Calculated properties

Zr$_{5}$Sb$_{3}$S (space group P6$_{3}$/mcm, #193), (10$\bar{1}$2) surface plane by GGA-PBEsol => surface energy 1.33 J/m2
CaAu (space group Cmcm, #63), (150) surface plane by r²SCAN+rVV10 => surface energy 0.89 J/m2
Nd$_{3}$Bi$_{2}$Se (space group P$\bar{3}$m1, #164), (10$\bar{1}$2) surface plane by r²SCAN+rVV10 => surface energy 0.65 J/m2
Ni$_{4}$Pd$_{5}$ (space group Immm, #71), (012) surface plane by r²SCAN+rVV10 => surface energy 2.13 J/m2
NbIBr2Cl (space group C2/m), (20-1) surface by r²SCAN+rVV10 => surface energy 0.12 J/m2
Rb$_{2}$Sb$_{3}$Te$_{6}$ (space group C2/m, #12), (131) surface plane by r²SCAN+rVV10 => surface energy 0.26 J/m2
CeCu₂Zn₃ (space group No. 191), (303̄1)-oriented surface by r²SCAN => surface energy 1.33 J/m2
CuMg$_{2}$InSe$_{4}$ (space group I$\bar{4}$2m, #121), (110) surface plane by r²SCAN => surface energy 0.47 J/m2
V$_{5}$C$_{2}$ (space group C2/m, #12), (152) surface plane by r²SCAN => surface energy 3.07 J/m2
YCu$_{2}$Ge$_{2}$ (space group I4/mmm, #139), (116) surface plane by r²SCAN+rVV10 => surface energy 1.44 J/m2
MnCoGa (space group I4mm), (001) surface by r²SCAN => surface energy 1.53 J/m2
ZnZrN$_{2}$ (space group Pna2$_{1}$, #33), (011) surface plane by r²SCAN (remark: may be polar) => surface energy 1.72 J/m2
Sr$_{4}$LaTi$_{5}$O$_{15}$ (space group C2/m, #12), (20$\bar{1}$) surface plane by r²SCAN+rVV10 => surface energy 1.57 J/m2
Fe$_{5}$Co$_{24}$ (space group I$\bar{4}$3m, #217), (100) surface plane by r²SCAN => surface energy 2.44 J/m2
In$_{2}$AlP$_{3}$ (space group Imm2, #44), (100) surface plane by r²SCAN => surface energy 0.80 J/m2
Ba5Ce4ZrO15 (space group C2/m), (31-2) surface by r²SCAN => surface energy 0.86 J/m2
α-titanium (space group P6$_{3}$/mmc, #194), (11$\bar{2}$0) surface plane by r²SCAN => surface energy 2.03 J/m2; vs measured: Ti (P63/mmc): mean surface energy = 1.7 J/m²
Cd2Sn2SbP3 (space group C2), (001) surface by r²SCAN => surface energy 0.57 J/m2
MgSn$_{2}$Bi$_{2}$ (space group Cmc2$_{1}$, #36), (041) surface plane by r²SCAN => surface energy 0.28 J/m2
KC$_{2}$O$_{2}$N$_{5}$ (space group P2$_{1}$/c, #14), (10$\bar{2}$) surface plane by r²SCAN => surface energy 0.11 J/m2
LuFe$_{4}$B (space group P6/mmm, #191), (20$\bar{2}$1) surface plane by r²SCAN => surface energy 2.43 J/m2
Ni$_{2}$NbGa (space group P6$_{3}$/mmc, #194), (10$\bar{1}$3) surface plane by r²SCAN => surface energy 2.37 J/m2
Rb4PbP2Se8 (space group Ibam), (110) surface by r²SCAN+rVV10 => surface energy 0.28 J/m2
Li$_{4}$MgHg$_{3}$ (space group Immm, #71), (015) surface plane by r²SCAN => surface energy 0.68 J/m2
Y5Te8 (space group C2/m), (001) surface by r²SCAN+rVV10 => surface energy 0.52 J/m2
Y$_{3}$Sb$_{2}$Te (space group P$\bar{3}$m1, #164), (10$\bar{1}$3) surface plane by r²SCAN => surface energy 0.65 J/m2
C$_{5}$N$_{4}$ (space group I$\bar{4}$, #82), (121) surface plane by r²SCAN (remark: may be polar) => surface energy 2.47 J/m2
YCo$_{3}$Ni$_{2}$ (space group Cmmm, #65), (100) surface plane by r²SCAN => surface energy 2.04 J/m2
ZrPd$_{2}$ (space group I4/mmm, #139), (110) surface plane by r²SCAN+rVV10 => surface energy 1.80 J/m2
SrNiIn4 (space group Cmcm), (110) surface, no spin by GGA-PBEsol => surface energy 0.88 J/m2
BaP$_{8}$ (space group P$\bar{1}$, #2), (110) surface plane by r²SCAN (remark: may be polar) => surface energy 0.57 J/m2
LiSb3O8 (space group P21/c), (001) surface by r²SCAN => surface energy 1.09 J/m2